DFT results

1. tungsten aluminum boride MAB phase: r2SCAN meta-GGA density 10.64 g/cm³, cohesive energy 6.24 eV/atom, states at Fermi level 0.189 per eV per atom
2. Mg₂OTe (Pna2₁): DFT (PBE) density 3.94 g/cm³, energy above competing phases 126 meV/atom, cohesive energy 3.79 eV/atom
3. Co₂PtCl₆ (P3̄m1): r2SCAN+U density 4.27 g/cm³, energy above competing phases 111 meV/atom
4. Li₃Ba₃Sn₂Bi (P6̄m2), spin polarisation off: r2SCAN meta-GGA density 4.97 g/cm³, cohesive energy 2.92 eV/atom, states at Fermi level 0.018 per eV per atom
5. RbMn2PO (I4mm): r2SCAN+rVV10 density 4.17 g/cm³, energy above competing phases 163 meV/atom, cohesive energy 3.91 eV/atom
6. AgAuIn₂Te₄ (P2₁): r2SCAN+rVV10 density 6.56 g/cm³, cohesive energy 3.06 eV/atom
7. Heusler Au₂MnIn: r2SCAN meta-GGA density 13.00 g/cm³, energy above competing phases 63 meV/atom, cohesive energy 3.37 eV/atom, states at Fermi level 0.36 per eV per atom
8. selenium (Se) (Pm3̄m): r2SCAN+D3 density 5.99 g/cm³ [experimental value: Se (hexagonal chains, P3121): density = 4.81 g/cm³ (298 K)]
9. HfB₂O₅ (P4/nbm): r2SCAN meta-GGA density 5.81 g/cm³, energy above competing phases 23 meV/atom, cohesive energy 7.14 eV/atom
10. CsRbCuSb (Ama2): r2SCAN+rVV10 density 4.49 g/cm³, energy above competing phases 52 meV/atom, cohesive energy 2.52 eV/atom
11. MoTeSe (P3̄m1): r2SCAN+rVV10 density 7.23 g/cm³, energy above competing phases 30 meV/atom
12. CaEu₃PdN₂ (R3m): r2SCAN meta-GGA density 6.78 g/cm³, energy above competing phases 80 meV/atom, cohesive energy 4.04 eV/atom, states at Fermi level 1.14 per eV per atom
13. DyIr₂B₂ (Fddd): DFT (PBE) density 12.85 g/cm³, states at Fermi level 0.46 per eV per atom
14. BaNi2GeP (Pnma): r2SCAN+rVV10 density 6.16 g/cm³, energy above competing phases 7 meV/atom, cohesive energy 4.66 eV/atom, states at Fermi level 0.37 per eV per atom
15. T′-Nd2CuO4 (I4/mmm): DFT (PBE) density 7.06 g/cm³, energy above competing phases 0 meV/atom, states at Fermi level 0.11 per eV per atom [experimental value: density = 7.3 g/cm³ (tetragonal)]
16. LaAl(BO₃)₂ (R3̄): r2SCAN meta-GGA density 4.47 g/cm³, energy above competing phases 9 meV/atom, cohesive energy 6.84 eV/atom
17. Tl₂AgCuTe₂ (P4̄m2): r2SCAN meta-GGA density 8.13 g/cm³, cohesive energy 2.76 eV/atom
18. Pd3CuSn8 (Pm-3m): r2SCAN meta-GGA density 8.17 g/cm³, energy above competing phases 21 meV/atom, cohesive energy 3.76 eV/atom, states at Fermi level 0.37 per eV per atom
19. SrLaNiO₄ (P4/mmm): r2SCAN meta-GGA density 6.39 g/cm³, cohesive energy 5.73 eV/atom, states at Fermi level 0.13 per eV per atom
20. Li₆Cu₂Zn₃O₈ (Pmm2): r2SCAN meta-GGA density 4.34 g/cm³, energy above competing phases 56 meV/atom, cohesive energy 3.93 eV/atom
21. Zr₂Al (Cmmm): r2SCAN meta-GGA density 5.67 g/cm³, energy above competing phases 74 meV/atom, cohesive energy 5.32 eV/atom, states at Fermi level 0.86 per eV per atom [experimental value: Zr2Al (phase not stated): density = 5.654 g/cm³ (X-ray density)]
22. Ag₂ZrTe₃ (C2/m): r2SCAN+rVV10 density 6.87 g/cm³, energy above competing phases 7 meV/atom, cohesive energy 3.87 eV/atom
23. NiVO(PO₄) (C2/c): PBE+U density 4.05 g/cm³
24. CsGaB2O5 (Fdd2): r2SCAN+rVV10 density 3.52 g/cm³, cohesive energy 5.83 eV/atom